First-principles data

At the vdW-DF2 level, HCOOH on an otherwise clean Mo(110) surface (coverage 0.89 × 10¹⁴ cm⁻², molecular state) shows a min. d(C–Mo), adsorbate C to surface Mo of 2.25 Å.